First-principles data

According to HSE06 on r2SCAN geometries, a Zn atom (bonded to 3 O; to 4 O without the defect; 1.92 Å from the defect) at an O vacancy (charge 0; the missing O was bonded to 2 Ga and 2 Zn; nearest metals Ga at 1.2 Å, Zn at 1.8 Å, Zn at 1.9 Å, Ga at 2.6 Å and Ga at 2.9 Å) in amorphous InGaZnO4 of low density (5.53 g/cm³) (remark: such values missed their lab check; a learned potential made the glass) has a quadrupole coupling C_Q of ⁶⁷Zn of -12.3 MHz.